Computed values

At the r2SCAN+rVV10 with HSE06 band edges level, F$\bar{4}$3m GaAs (110)/R$\bar{3}$m SrCN$_2$ (01$\bar{1}$2), coincidence cell 2 shows a valence band offset of the film with respect to the substrate of 1.95 eV and a conduction band offset of the film with respect to the substrate of -1.15 eV.